| Formula | Symmetry | Theory | Average net Bader charge per Ti atom [e] | Average net Bader charge per Cu atom [e] | Average net Bader charge per In atom [e] | Average net Bader charge per N atom [e] |
|---|---|---|---|---|---|---|
| titanium copper indium nitride Ti₄CuInN₂ | P-6m2, no. 187 | r²SCAN | 1.45 | -1.09 | -0.85 | -1.92 |